Simulation summary

Compound & Space group & Case & Functional & Result \\
\hline
AuInTe2 & - & neutral Te-on-In antisite in a sheet, 32-atom cell & PBEsol & calculated ε(lowest unoccupied) − ε(highest occupied) 0.329 eV \\
tetragonal In$_{2}$Ti$_{9}$Zn & #123 & neutral titanium vacancy (V$_\text{Ti}$) (site 3 of 4), 24 atoms per supercell & EV93 & DOS within ~0.4 eV of E$_{F}$ 1.270 states/eV per atom \\